First-principles data

compound, symmetry, system, theory, remark, result
NiSi, "Pnma, no. 62", "solute Na atoms, chemical-potential range limited by precipitation of the pure elements or by vacancies forming spontaneously, without other compounds as competing phases", optB86b-vdW on r²SCAN geometries, not checked against measurements, "activation energy for interstitial diffusion at equilibrium under Ni-rich conditions, referenced to the most stable site 4.83 eV; activation energy for interstitial diffusion at equilibrium under Si-rich conditions, referenced to the most stable site 3.85 eV"
Ta2N, "P-31m, no. 162", "solute Ru atoms, chemical-potential range limited by precipitation of the pure elements or by vacancies forming spontaneously, without other compounds as competing phases", optB86b-vdW on r²SCAN geometries, "not checked against measurements; a lower, disordered structure isn't counted; this route is in doubt", "activation energy for interstitial diffusion at equilibrium under Ta-rich conditions, referenced to the most stable site 5.02 eV; activation energy for interstitial diffusion at equilibrium under N-rich conditions, referenced to the most stable site 6.57 eV"